At the r2SCAN+rVV10 with HSE06 band edges level, Fm-3m K2PtCl6(110) on F-43m ZnSe(110) shows a hole barrier from the film into the substrate of -2.39 eV and an electron barrier from the substrate into the film of -1.81 eV.